Computed values

At the PBEsol level, Nb$_{2}$CN in Pmmn, #59 (+2% strain applied along the [001] axis) shows a volume of 10.9 Å³/atom.